DFT results

Compound; Symmetry; Functional; Remark; E_f [eV/atom]
Sn2Pb6Se6TeS; Imm2; BLYP; doubtful: it includes the strain energy of another functional's geometry; -0.54
Y2NbCu6; P6/mmm; PET-OMat-S (machine-learned potential); -; -0.04